First-principles data

r2SCAN predicts that Ti5AuSb3 in P63/mcm (remark: metallic, and in good metals electrons carry most of the heat) has a bulk over shear modulus of 1.86, a longitudinal sound speed of 5.21 km/s, a transverse sound speed of 2.91 km/s, a mean sound speed of 3.24 km/s, a Debye temperature of 366 K and a minimum lattice thermal conductivity of 0.88 W/(m K).
r2SCAN+rVV10 predicts that C18H20N2Se2 in P-1, triclinic has a bulk over shear modulus of 2.25, a longitudinal sound speed of 3.32 km/s, a transverse sound speed of 1.75 km/s, a mean sound speed of 1.96 km/s, a Debye temperature of 275 K and a minimum lattice thermal conductivity of 0.84 W/(m K).
r2SCAN predicts that Sc4Ru7Si6 in Im-3m, cubic (remark: metallic, and in good metals electrons carry most of the heat) has a bulk over shear modulus of 2.03, a longitudinal sound speed of 6.64 km/s, a transverse sound speed of 3.62 km/s, a mean sound speed of 4.04 km/s, a Debye temperature of 488 K and a minimum lattice thermal conductivity of 1.3 W/(m K).
r2SCAN predicts that Ba2Zn2Si in C2/m, monoclinic (remark: metallic, and in good metals electrons carry most of the heat) has a bulk over shear modulus of 1.67, a longitudinal sound speed of 3.45 km/s, a transverse sound speed of 1.99 km/s, a mean sound speed of 2.21 km/s, a Debye temperature of 211 K and a minimum lattice thermal conductivity of 0.42 W/(m K).
r2SCAN gives Sr2YAu4Ga3 in P-4m2, tetragonal (remark: metallic, and in good metals electrons carry most of the heat) a bulk over shear modulus of 3.27, a longitudinal sound speed of 3.32 km/s, a transverse sound speed of 1.55 km/s, a mean sound speed of 1.74 km/s, a Debye temperature of 182 K and a minimum lattice thermal conductivity of 0.44 W/(m K).
r2SCAN gives Sr6Cu(CN2)2N3 in P2_1/c, monoclinic a bulk over shear modulus of 2.21, a longitudinal sound speed of 4.90 km/s, a transverse sound speed of 2.60 km/s, a mean sound speed of 2.91 km/s, a Debye temperature of 334 K and a minimum lattice thermal conductivity of 0.84 W/(m K).
r2SCAN+rVV10 predicts that Sr3TeSe2 in Immm, orthorhombic has a bulk over shear modulus of 1.53, a longitudinal sound speed of 4.13 km/s, a transverse sound speed of 2.44 km/s, a mean sound speed of 2.71 km/s, a Debye temperature of 252 K and a minimum lattice thermal conductivity of 0.49 W/(m K).
r2SCAN predicts that GeRuS in Pmn2_1, orthorhombic has a bulk over shear modulus of 1.43, a longitudinal sound speed of 6.41 km/s, a transverse sound speed of 3.86 km/s, a mean sound speed of 4.27 km/s, a Debye temperature of 505 K and a minimum lattice thermal conductivity of 1.2 W/(m K).